monoclinic CuMnSeTe (Cm), neutral vacant selenium site, 32-atom cell, from the pure elements by HSE06 hybrid DFT (remark: doubtful: it includes the strain energy of another functional's geometry) -> ΔEf 2.03 eV